DFT results

Compound	Space group	Case	Theory	Remark	Result
amorphous gallium zinc oxide with an atomic Ga:Zn ratio of 5:1	-	O atom (bonded to 3 Ga at 1.83 to 2.04 Å), defect-free, quenched sample 7	LAK on r2SCAN geometries	such values missed their lab check; a learned potential made the glass	¹⁷O quadrupole coupling constant (C_Q) 6.44 MHz
orthorhombic Hf0.5Zr0.5O2 MIM structure (W(001) electrodes, O excess of 6.0 atoms/nm²)	-	O atom (bonded to 1 Hf at 2.05 Å and 2 W at 2.07 to 2.14 Å; 0.1 Å from the defect's centre; 1.4 Å outside the electrode's outer plane that the polarization points away from) at an O vacancy (1.4 Å outside the electrode's outer plane that the polarization points away from) in a stack	LAK ΔSCF on r2SCAN geometries	atoms' shifts narrowly missed their lab check; one small model of the interface; the stack has a lower, rebuilt form; atoms move off their sites; the defect has rebonded away from its first site	EB(O 1s, with defect) − EB(O 1s, same atom without defect) 0.56 eV
fully H-terminated diamond (111), i.e. one H atop each top-layer C	-	ordered monolayer of the alkene C20H40 (C-H* + R-CH=CH2 → C-CH2CH2R*, R = octadecyl), 4.56 molecules per nm², 1 per cell	rev-vdW-DF2	-	gauche defect count of the molecular tails 0 per cell; mean molecule–substrate bond count 1 per molecule; bond length from the molecule's C to the surface's C 1.59 Å
monoclinic hafnium oxide	-	Ta(Hf)-Ba(Hf) complex, net spin 1 μB at charge -2 and 2 μB at charge -3	DD-r2SCAN	the spin is unsure; the pair isn't bound at some charges; the host also self-traps holes; such values missed their lab check	photoluminescence linewidth at 0 K for recombination of a valence-band hole with the defect in charge state -3 0.51 eV
interstitial H near Si3N4 on polar GaN faces	-	2.7 Å into the amorphous Si3N4 from interface 1, the Ga face, (0001), of GaN against Si3N4, bonded to 1 N at charge +2, bonded to 1 Si at charge -1	HISS	one site in one model; shallow levels aren't counted; the defect moves or rebonds away from this site; its depth differs with its charge	preferred charge state in the p-type limit (Fermi level at the GaN VBM) 2 e; q(EF = E_CBM), GaN -1 e
RuO2 (ruthenium dioxide)	P42/mnm	rutile-type structure, in tension along [100], other stresses relaxed	PBEsol	-	true tensile stress σ at ε = 15% 25.2 GPa
Si(OH)3-OH(aq) hydrolysis via Si–O scission	-	2 further explicit waters, in pure water, associative path	LC-ωPBE-D3(BJ)/SMD//B3LYP-D4	this method missed its lab check; in ωB97M-V/SMD it lies below a neighboring minimum, so is no barrier from that side	free energy of activation from the separated reactants to the first transition state at 25 °C (Si–O bond formation with 2 hydrogen transfers) 93.7 kJ mol⁻¹; free energy at 25 °C of the transition state TS2 for Si–O cleavage with 2-fold H transfer relative to the reactants at infinite separation 94.2 kJ mol⁻¹
brookite TiO2(111) (Pbca, free-standing slab, 6 cation layers)	-	indexed on a 9.2 × 5.4 × 5.1 Å cell, bare	one-shot HSE06 on r2SCAN+rVV10 orbitals and geometries	not checked against measurements; one-shot gaps come out too wide in this compound; the k-mesh can miss a band edge	depth of the conduction band minimum below the vacuum level, averaged over both faces 4.00 eV; calculated band gap (counting any surface states) 4.30 eV
P42/nmc-phase ZrO2 whose cation sites are 6.25% Sc and whose anion sites are 3.12% H	-	stress-free, one quasi-random Zr30Sc2O62H2 cell	r2SCAN	not checked against measurements	smallest pseudocubic lattice constant 5.087 angstrom; bpc (apc ≤ bpc ≤ cpc) 5.087 angstrom; longest pseudocubic lattice constant 5.214 angstrom
Ge-Si bond oxidation in an aqueous medium with H2O2 as the oxidizing agent (SiGe represented by a Ge(SiH3)2(OH)-SiH3 cluster)	-	3 further explicit waters, etchant at 1 mol/L, multistep oxidation	ωB97M-V/SMD//B3LYP-D4	this method missed its lab check; the change with temperature is unreliable; ωB97M-V's barriers for Ge and SiGe are far above those from measured etch rates	Gibbs free energy barrier at 80 °C (largest rise from the reactants or any preceding minimum) 93.5 kJ mol⁻¹; per-bond log10 TST rate (rate in s⁻¹) for 1 M etchant at T = 80 °C -1.0
Zn4SeS3	P-43m	W(Zn), an ordered alloy	DD-RSH-CAM	-	dNN(W–S) at q = +3 2.24 angstrom; off-centre displacement of the W atom at charge +3 0.03 angstrom; dNN(W–S) at q = +2 2.31 angstrom; off-centre displacement of the W atom at charge +2 0.03 angstrom; dNN(W–S) at q = +1 2.35 angstrom; off-centre displacement of the W atom at charge +1 0.22 angstrom
amorphous Ga-Zn oxide (Ga:Zn = 1:1)	-	O atom (neighbours Zn at 1.94 Å (which has 4 O), Zn at 2.03 Å (4 O), Zn at 2.03 Å (4 O), Zn at 2.06 Å (3 O); 2.98 Å from the defect) at interstitial H (charge -1; as H on metal; nearest metals Zn at 1.7 Å, Zn at 1.8 Å, Zn at 2.3 Å, Zn at 2.4 Å and Zn at 2.7 Å)	HSE06 on r2SCAN geometries	such values missed their lab check; a learned potential made the glass; usually not the lowest form at this charge; includes a lasting rearrangement of the glass	¹⁷O quadrupole coupling constant (C_Q) -2.87 MHz; electric field gradient asymmetry parameter 0.64
wet-etch step in which HF in water breaks the Mo-O bond of the MoO3 cluster model MoO2(OH)-OMoO2OH	-	no further explicit waters, etchant at 1 mol/L, a path on which the metal first binds the new group	ωB97M-V/SMD//B3LYP-D4	this method missed its lab check; the metal has fewer neighbors than in many solids, so may react far more easily than its film; the metal may hold too few waters; ωB97M-V's barriers on metals are below measured ones; forms with a further bridge, which can be much lower, were left out	Gibbs free energy barrier at 25 °C (largest rise from the reactants or any preceding minimum) 41.6 kJ mol⁻¹; per-bond log10 TST rate (rate in s⁻¹) for 1 M etchant at T = 25 °C 5.5
isolated Sb(ads) at step B (triangular microfacet) of Pd(111)	-	-	r2SCAN+rVV10	this method missed its lab check on barriers; the slab's magnetism may be an artefact	hop barrier on the terrace at the top of the step 0.132 eV; diffusion barrier for hopping along the lower step edge 0.623 eV; downhill exchange barrier at the step, from the upper edge 0.046 eV; Schwoebel barrier for exchange at the step edge (descent saddle less terrace saddle) 0.095 eV
amorphous In-Ga-Zn oxide (In:Ga:Zn = 2:1:3)	-	O atom (of a hydroxyl; neighbours Zn at 2.01 Å (which has 4 O), Zn at 2.05 Å (4 O), In at 2.42 Å (5 O); H at 0.997 Å; 1.0 Å from the defect) at an O vacancy holding two H (charge +2; as one H on metal and a hydroxyl; the missing O was bonded to 2 In and 2 Zn; nearest metals In at 2.1 Å, In at 2.2 Å, Zn at 2.6 Å, Zn at 3.1 Å and Zn at 3.2 Å)	LAK on r2SCAN geometries	such values missed their lab check; a learned potential made the glass	¹⁷O quadrupole coupling constant (C_Q) -4.43 MHz; electric field gradient asymmetry parameter 0.20
clean α-Al2O3(1-102) surface	-	surface Al atom (bonded to 5 O, and to Cl of the adsorbate; 0.2 Å below the adsorbate-free surface's top heavy atom; one of 2 alike) beside intact adsorbed HfCl4, coverage 0.82 per nm²	r2SCAN on r2SCAN+rVV10 geometries	-	Bader effective charge of aluminum in the ground state 2.50 e; Bader charge of Al with the core hole (hole charge included) 2.88 e; spread of the Al 2p3/2 initial-state shifts across like atoms (highest minus lowest) 0.13 eV
Zn substituting for Ni at the Σ3 (111)[1-10] symmetric tilt grain boundary in CsCl-type NiAl	-	one solute atom per 0.57 nm²	RPBE	not checked against measurements; the fracture surfaces are metastable	Rice-Wang change in cleavage work per impurity atom (negative when embrittling), impurity at its minimum-energy site on either cleaved surface -0.90 eV
amorphous gallium zinc oxide with an atomic Ga:Zn ratio of 1:5	-	O vacancy holding one H (charge 0; as H on metal; the missing O was bonded to 4 Zn; nearest metals Zn at 1.9 Å, Zn at 1.9 Å, Zn at 2.2 Å, Zn at 2.7 Å and Zn at 2.9 Å)	LAK on r2SCAN geometries	not checked against measurements; a learned potential made the glass; it may ionize in a larger cell; this form is never the stable one in HSE06	standard deviation σ of the entire In, Ga and H hyperfine pattern in ESR 2.9 mT; square root of the second central moment of the full EPR spectrum due to In, Ga and H hyperfine interactions without the nucleus contributing most 2.2 mT; spin PR (fraction of the ~150-atom supercell) 0.057
m-ZrO2(001) with 7.5 bridging OH nm⁻², after Cl substitution of 7.5 OH nm⁻²	-	reaction OH(surface) + HCl(g) → Cl(surface) + H2O(g), 1.07 nm² cell	r2SCAN+rVV10	not checked against measurements	mean reaction energy between zero coverage and this coverage 0.06 eV; coverage-averaged reaction energy, 5.6 nm⁻² → this coverage 0.12 eV
bond scission in Si2Cl6* yielding SiCl2SiCl3* + Cl* on Si-terminated Mo3Si(110) after adsorption of an additional 8.9 Si atoms nm⁻²	-	1.35 nm² cell	RPBE//rev-vdW-DF2	the saddle is mainly another motion than the bond's breaking; it binds differently on the clean surface; the clean surface's value is doubtful	ETS(covered) − ETS(clean), both relative to the gas phase 0.17 eV
surface reaction Si3H8(ads) → SiH3SiH2SiH2(ads) + H(ads) on Co/Si-terminated CoSi(100) initially covered with PF3 at 4.3 per nm²	-	1.17 nm² cell	optB88-vdW//rev-vdW-DF2	the same calculation in rev-vdW-DF2 missed its lab check on clean surfaces' barriers; an adsorbed state may be short-lived	reverse Ea relative to isolated adsorbed products 0.19 eV
amorphous In-Ga-Zn oxide (In:Ga:Zn = 2:3:1)	-	In atom (with a share of the trapped electrons; neighbours O at 2.11, 2.21, 2.23, 2.37 and 2.38 Å; nearest metal In at 2.80 Å; 4.42 Å from the defect) at an O vacancy holding one H (charge -1; as H on metal; the missing O was bonded to 3 In and 1 Ga; nearest metals Ga at 2.0 Å, In at 2.3 Å, In at 2.3 Å, In at 2.4 Å and Ga at 2.8 Å)	r2SCAN	not checked against measurements; a learned potential made the glass; it may ionize in a larger cell; metals trap two of the electrons, and in HSE06 such forms are almost never as stable as charge +1; includes a lasting rearrangement of the glass; without the cell's charged background, about 0.2 eV higher per unit of positive charge; with the core hole its sign may differ	In 1s binding energy shift in the initial-state approximation, relative to the In mean in the pristine film -0.18 eV; change in the atom's initial-state In 1s binding energy on introducing the defect -0.21 eV
an O vacancy with 2 N in place of 2 O beside it near the interface of amorphous HfO2 on amorphous In3GaZn2O8	-	0.1 Å into the amorphous HfO2 from interface 1	TASK	one site in one model; shallow levels aren't counted; involves a charge at which two N have bonded as N2 or its anion; the defect moves or rebonds away from this site; includes a wider rearrangement of the stack	equilibrium trap charge state with EF at Ev of a-In3GaZn2O8 6 e
aqueous Si(OSiH3)(OH)2-OSiH3 + OH⁻ reaction (Si–O cleavage, SiO2 cluster model)	-	1 further explicit water, etchant at 1 mol/L, associative path	r2SCAN-D4/SMD//B3LYP-D4	this method missed its lab check; with so few waters the barrier may be far off	Gibbs free energy barrier at 25 °C (largest rise from the reactants or any preceding minimum) 52.8 kJ mol⁻¹; per-bond log10 TST rate (rate in s⁻¹) for 1 M etchant at T = 25 °C 3.5
Ni3Si (trinickel silicide)	Pm-3m	vacancy-assisted manganese migration, on Ni's site, paired with a vacancy of Ni, rich limits set by the pure elements or spontaneous vacancies, ignoring other compounds	optB86b-vdW on r2SCAN geometries	the same calculation in r2SCAN missed its lab check; an upper bound; diffusion in real samples may be far faster	Q with thermal equilibrium vacancies (Ni-rich limit) 2.54 eV; Q with thermal equilibrium vacancies (Si-rich limit) 1.93 eV
reaction Ru(EtCp)2* → Ru(cyclo[C(CH2CH3)CCHCHCH])(EtCp)* + H* on Ru(10-15) precovered with 5.9 CO per nm²	-	1.69 nm² cell	harmonic transition-state theory on rev-vdW-DF2	this method missed its lab check on clean surfaces' barriers; an adsorbate's ring lies on the surface, and has nearly left its metal; the barrier may be too low, as DFT didn't follow the whole path; may be too fast, as any rise to the separated fragments isn't counted	log10 of the forward rate coefficient in s⁻¹ at 200 °C 11.8; log10 of the forward rate coefficient in s⁻¹ at 300 °C 12.0; log10 of the forward rate coefficient in s⁻¹ at 400 °C 12.2
amorphous InGaZnO4	-	O atom (neighbours Ga at 2.01 Å (which has 5 O), Ga at 2.02 Å (6 O), In at 2.15 Å (6 O), Zn at 2.18 Å (4 O); 2.83 Å from the defect) at an O vacancy holding one H (charge 0; as H on metal; the missing O was bonded to 1 In, 1 Ga and 1 Zn; nearest metals Ga at 1.9 Å, Zn at 1.9 Å, In at 2.5 Å, Ga at 2.6 Å and In at 2.9 Å)	r2SCAN	a learned potential made the glass; it may ionize in a larger cell; this form is never the stable one in HSE06	s contribution to the local spin moment in the PAW sphere 0.007 electrons; spin-up minus spin-down p occupancy of the atom's PAW sphere 0.052 electrons
otherwise uncovered (110) surface of AlAs	-	reaction C(CH3)3* → H* + CH2C(CH3)2(g) (β-hydride elimination; the group's β H atom goes to the Al atom that bore the alkyl) at two bonded surface atoms (Al-C(CH3)3 and bare As), 1.36 nm² cell	HSE06-D3(BJ)//r2SCAN+rVV10	not checked against measurements; a lower path may exist; the saddle covers only part of the step	barrier height 1.44 eV; reverse barrier from the adsorbed products 0.57 eV
GaN (P63mc) with Cl on 1.39% of the N sites (6.1×10²⁰ cm⁻³)	-	periodic array of neutral dopants, at the undoped r2SCAN lattice, no spin-orbit coupling	LAK on r2SCAN geometries	not checked against measurements	Fermi level relative to the conduction band minimum 1.298 eV
first intermediate in the aqueous cleavage of the Si-O bond of Si(CH3)F2-OSiH3 (a cluster model of a low-k organosilicate) by HF with H3O⁺	-	3 further explicit waters, etchant at 1 mol/L, its parts already together, associative path; at this point: adduct	B3LYP-D4/C-PCM	-	interatomic distance r(Si-O) for the bond to the departing group 1.697 angstrom
hexagonal La2O3(0001), clean at the outset, after O→Br exchange of 5.8 O per nm² with 2 Br per O removed	-	1.20 nm² cell	HSE06//r2SCAN+rVV10	a rebuilt layer, which a real surface needn't reach	vacuum-referenced VBM of the slab's upper half -7.80 eV; local LUMO energy in the slab's upper half (vacuum level as zero) -2.57 eV
amorphous indium zinc oxide with an atomic In:Zn ratio of 1:5	-	O atom (bonded to 4 Zn; 3.06 Å from the defect) (the higher in coupling of 2 such) at an O vacancy holding one H (charge -1; as H on metal; the missing O was bonded to 2 In and 2 Zn; nearest metals Zn at 1.8 Å, Zn at 2.0 Å, In at 2.3 Å, In at 2.7 Å and Zn at 3.4 Å)	LAK on r2SCAN geometries	such values missed their lab check; a learned potential made the glass; it may ionize in a larger cell; metals trap two of the electrons, and in HSE06 such forms are almost never as stable as charge +1	¹⁷O quadrupole coupling constant (C_Q) -0.70 MHz